compound; space group; functional; result
YLa₄C₁₀; No. 69; DFT (r2SCAN); "absorption cross section per unit volume of a small sphere in water from 400 to 700 nm 59 μm²/μm³; absorption cross section per unit volume of a small sphere in water from 700 to 1350 nm 4.4 μm²/μm³"
VFe14Zn; Cmmm; DFT (r2SCAN); "shortest Fe–Fe distance 2.46 Å; minimum Fe–Zn interatomic distance 2.49 Å; minimum V–Fe interatomic distance 2.49 Å"